GAM predicts that V8N in P42/mnm, tetragonal has a ΔE_f of -0.19 eV atom⁻¹.